First-principles data

When Mn substituting for Cr (site 1 of 3) in Cr3HfTi2N6 (space group P3m1) (1 in 12) is calculated with PBEsol, the mean density of states in a window of roughly ±0.4 eV centred on EF is 0.476 states/eV per atom, the spin polarization near the Fermi level is 15.51 %, the net spin magnetization integrated over the cell is 25.04 μ_B and the largest atomic spin magnetic moment is 2.147 μ_B.

When a scandium-on-zirconium substitution in Zr₂WTiTe₈ (space group No. 2) (1 in 6) is calculated with r2SCAN+rVV10, the substitution energy is -0.40 eV.

When a neutral copper-on-palladium antisite in La₅PdCu₂ (space group No. 69) (32-atom cell, from the pure elements) is calculated with SG4 (remark: doubtful: it includes the strain energy of another functional's geometry), the ΔEf is 1.33 eV.

When a manganese-on-magnesium substitution in trirutile-type MgTa₂O₆ (1 in 4) is calculated with PBEsol+DMFT, the largest lasting magnetic moment of any d shell in the paramagnetic regime is 4.800 μ_B and the max. instantaneous d moment is 4.821 μ_B.